Computed values

With r2SCAN+U, we obtain for triclinic V2Y5O12 [P-1] a volume of 12.7 Å³/atom.
With DFT-r2SCAN, we obtain for cubic Au3Tb3Sb4 [I-43d] a volume of 24.3 Å³/atom.
With DFT-r2SCAN, we obtain for Pd17Se2 [Amm2] a volume of 16.2 Å³/atom.
With DFT-r2SCAN, we obtain for rhombohedral ordered Mg0.5Zn4.5InTe6 [R3m] a volume of 29.6 Å³/atom.
With r2SCAN+rVV10, we obtain for CsNb3GeAs4 [P6/mmm] (no spin) a volume of 25.1 Å³/atom.
Calculations on orthorhombic Pa3Y3Ge2Si9 [Pmma] with DFT-r2SCAN yield a volume of 19.6 Å³/atom.
With DFT-r2SCAN, we obtain for monoclinic Sn2Ga4Cu3Ni8Ge2 [Pm] a volume of 13.8 Å³/atom.
Calculations on tetragonal AlPt9Co4Fe2 [P4/mmm] with DFT-r2SCAN yield a volume of 13.9 Å³/atom.
With DFT-HSE06, we obtain for LuTi2O5F [Pnma] a volume of 11.1 Å³/atom.
Calculations on PdPt3Pb4 [P-3m1] with DFT-r2SCAN yield a volume of 22.2 Å³/atom.
Calculations on orthorhombic ordered W0.5Mo0.5S2 [Pnma] with DFT-r2SCAN yield a volume of 19.3 Å³/atom.
With DFT-r2SCAN, we obtain for LiMgAl4V6O16 [C2221] a volume of 9.8 Å³/atom.